formula & space group & functional & remark & result \\
\hline
AuAg$_2$F$_8$ & C2/m & DFT (r2SCAN) & - & E$_{form}$ -1.2 eV atom⁻¹ \\
AlCd$_2$AgS$_4$ & I$\bar{4}$2m & DFT (r2SCAN) & signs depend on the cell's orientation & piezoelectric strain coefficient d$_{14}$ -13.8 pC/N; piezoelectric strain coefficient d$_{36}$ -8.2 pC/N \\
Pb2MoO5 & C2/m & DFT (r2SCAN) & - & rms displacement of Pb along the a axis at 298 K 0.116 Å; √⟨u_b²⟩ of Pb at 298 K 0.131 Å; rms vibrational amplitude of lead in the c direction at 298 K 0.118 Å; rms displacement of Mo along the a axis at 298 K 0.098 Å; √⟨u_b²⟩ of Mo at 298 K 0.118 Å; rms vibrational amplitude of molybdenum in the c direction at 298 K 0.113 Å \\
Nb$_2$HfC$_3$ & P$\bar{3}$m1 & DFT (r2SCAN) & - & highest phonon frequency ω$_{max}$ 696 cm⁻¹; centroid of the phonon DOS 377 cm⁻¹; Θ$_D$ from the first moment of the phonon DOS 723 K; max. phononic bandgap width 234 cm⁻¹; E$_{ZPE}$ 70.1 meV/atom; constant-volume specific heat capacity at 298 K 0.277 J g⁻¹ K⁻¹ \\